| crystal | system | theory | remark | shortest bond length Ru-Ru [Å] | longest bond length Ru-Ru [Å] | bond length Ru-Cl (to the adsorbate) [Å] |
|---|---|---|---|---|---|---|
| clean (0001) surface of ruthenium | surface Ru atom (bonded to 9 Ru, and to Cl of the adsorbate; level with the adsorbate-free surface's top heavy atom; one of 3 alike) beside reacted AlMe2Cl (split into CH3Al (on Ru), CH3 (on Ru) and Cl (on Ru)), adsorption density 0.99 nm⁻² | r2SCAN+rVV10 | other products may be lower | 2.58 | 2.73 | 2.49 |